First-principles data

According to LDA, Ba$_{3}$MgO$_{4}$ (Pm$\bar{3}$m) (remark: doubtful: the cell and its end members may not have kept one structure) has a ΔH$_{mix}$ relative to MgO (Fm$\bar{3}$m) and BaO (Fm$\bar{3}$m) of 382.8 meV/atom.